Simulation summary

compound	space group	case	theory	remark	result
HfPd₆Zn₅	Cmmm, no. 65	neutral antisite Zn on the Pd sublattice (Zn_Pd) (next to 2 Hf, 4 Pd and 6 Zn), 36-atom simulation cell	r²SCAN+SOC	-	electronic density of states near the Fermi level (within about 0.4 eV) 0.351 states/eV per atom
Mn₄GaGe	Cmcm, no. 63	-	optPBE-vdW	-	electronic density of states near the Fermi level (within about 0.4 eV) 1.095 states/eV per atom; spin polarisation of the electronic states near the Fermi level -25.61 %; maximum local spin moment 3.225 μ_B
Co₂AlSi₂	P3̄m1, no. 164	Ga on the Si site (Ga_Si), 1 out of 18	DFT-PBEsol	-	electronic density of states near the Fermi level (within about 0.4 eV) 0.375 states/eV per atom
Ba₂NiGe	R3m, no. 160	-	DFT-PBEsol	-	electronic density of states near the Fermi level (within about 0.4 eV) 0.843 states/eV per atom
Sr₃NiAg	P1̄, no. 2	neutral interstitial Ag (Agᵢ), 30-atom simulation cell	r²SCAN+rVV10	-	electronic density of states near the Fermi level (within about 0.4 eV) 0.784 states/eV per atom
β-TcCl₃	-	neutral antisite Cl on the Tc sublattice (Cl_Tc), 32-atom simulation cell	r²SCAN+rVV10	-	electronic density of states near the Fermi level (within about 0.4 eV) 0.651 states/eV per atom
Ru₂NiCuAl₄	Cm, no. 8	-	hybrid DFT (HSE06)	-	electronic density of states near the Fermi level (within about 0.4 eV) 0.214 states/eV per atom
CdSe	Fm-3m	Ni substituting for Cd, 1 in 16	DFT (r2SCAN)	doubtful: the average over energy may be far from the value at the Fermi level itself, and can even change the other way	electronic density of states near the Fermi level (within about 0.4 eV) 0.176 states/eV per atom
Zr₃CoPtNiAl₃	P3, no. 143	neutral missing Al atom (v_Al), 27-atom simulation cell	DFT (r2SCAN)	doubtful: the average over energy may be far from the value at the Fermi level itself, and can even change the other way	electronic density of states near the Fermi level (within about 0.4 eV) 0.519 states/eV per atom
Mg₂CuPt₁₁Ga₂	Cm, no. 8	near configuration	hybrid DFT (HSE06)	-	electronic density of states near the Fermi level (within about 0.4 eV) 0.486 states/eV per atom
Co3Al3Si	R-3m	-	HSEsol	-	electronic density of states near the Fermi level (within about 0.4 eV) 0.254 states/eV per atom; spin polarisation of the electronic states near the Fermi level 22.98 %; maximum local spin moment 0.636 μ_B
Hf₂Nb₂CN₃	P4/mmm, no. 123	-	DFT (LDA)	-	electronic density of states near the Fermi level (within about 0.4 eV) 0.414 states/eV per atom
Rh₂AgGa₂	P4/mbm, no. 127	-	r²SCAN+SOC	-	electronic density of states near the Fermi level (within about 0.4 eV) 0.368 states/eV per atom
ScRhCoSi₂	I4̄m2, no. 119	neutral antisite Si on the Co sublattice (Si_Co), 25-atom simulation cell	MS-B86bl	-	electronic density of states near the Fermi level (within about 0.4 eV) 0.450 states/eV per atom
HfTiCu3	P4/nmm	Sc substituting for Hf, 1 in 8	DFT (r2SCAN)	-	electronic density of states near the Fermi level (within about 0.4 eV) 0.445 states/eV per atom
HfRhCuAl	F4̄3m, no. 216	Zr on the Hf site (Zr_Hf), 1 out of 8	SG4	-	electronic density of states near the Fermi level (within about 0.4 eV) 0.571 states/eV per atom